Within DFT (r2SCAN), Sc6IrSe2 [P-62m] is found to have an average volume of scandium atoms by Bader partitioning of 13.7 Å³, an average volume of iridium atoms by Bader partitioning of 38.5 Å³ and an average volume of selenium atoms by Bader partitioning of 30.1 Å³.
HoAgTe2 [P-421m] was studied in r²SCAN+rVV10, where its average volume of silver atoms by Bader partitioning equals 22.9 Å³, its average volume of holmium atoms by Bader partitioning equals 17.0 Å³ and its average volume of tellurium atoms by Bader partitioning equals 37.6 Å³.
CrVAsO6 [P42nm] was studied in r²SCAN+U, where its average volume of chromium atoms by Bader partitioning equals 7.5 Å³, its average volume of vanadium atoms by Bader partitioning equals 6.8 Å³, its average volume of arsenic atoms by Bader partitioning equals 5.9 Å³ and its average volume of oxygen atoms by Bader partitioning equals 11.0 Å³.
Within r²SCAN+rVV10, LiZn2GaCl6 [C2/c] is found to have an average volume of lithium atoms by Bader partitioning of 3.8 Å³, an average volume of zinc atoms by Bader partitioning of 12.6 Å³, an average volume of gallium atoms by Bader partitioning of 23.2 Å³ and an average volume of chlorine atoms by Bader partitioning of 32.4 Å³.
Within DFT (r2SCAN), PdAgAu4 [C2/m] is found to have an average volume of palladium atoms by Bader partitioning of 15.9 Å³, an average volume of silver atoms by Bader partitioning of 15.3 Å³ and an average volume of gold atoms by Bader partitioning of 17.9 Å³.
Within r²SCAN+rVV10, tetragonal phosphorus(V) chloride is found to have an average volume of phosphorus atoms by Bader partitioning of 6.4 Å³ and an average volume of chlorine atoms by Bader partitioning of 29.1 Å³.
Mg3Al [Imm2] was studied in DFT (r2SCAN), where its average volume of magnesium atoms by Bader partitioning equals 9.7 Å³ and its average volume of aluminum atoms by Bader partitioning equals 41.5 Å³.
Within r²SCAN+rVV10, C10H13ClN4O [Cc] is found to have an average volume of carbon atoms by Bader partitioning of 7.5 Å³, an average volume of hydrogen atoms by Bader partitioning of 6.0 Å³, an average volume of oxygen atoms by Bader partitioning of 16.3 Å³, an average volume of nitrogen atoms by Bader partitioning of 14.7 Å³ and an average volume of chlorine atoms by Bader partitioning of 29.5 Å³.
Within DFT (r2SCAN), Y4MgRh2Cu [P4/mmm] is found to have an average volume of yttrium atoms by Bader partitioning of 16.6 Å³, an average volume of magnesium atoms by Bader partitioning of 11.8 Å³, an average volume of rhodium atoms by Bader partitioning of 35.6 Å³ and an average volume of copper atoms by Bader partitioning of 22.5 Å³.
Within DFT (r2SCAN), Mn2Zn6Ga [Fmmm] is found to have an average volume of manganese atoms by Bader partitioning of 13.0 Å³, an average volume of zinc atoms by Bader partitioning of 14.2 Å³ and an average volume of gallium atoms by Bader partitioning of 15.7 Å³.
Within r²SCAN+U, CsNp(PO4)2 [P-3] is found to have an average volume of cesium atoms by Bader partitioning of 38.0 Å³, an average volume of neptunium atoms by Bader partitioning of 15.2 Å³, an average volume of phosphorus atoms by Bader partitioning of 3.0 Å³ and an average volume of oxygen atoms by Bader partitioning of 17.6 Å³.
Zn6InGa12 [R-3m] was studied in DFT (r2SCAN), where its average volume of zinc atoms by Bader partitioning equals 15.5 Å³, its average volume of indium atoms by Bader partitioning equals 25.1 Å³ and its average volume of gallium atoms by Bader partitioning equals 18.6 Å³.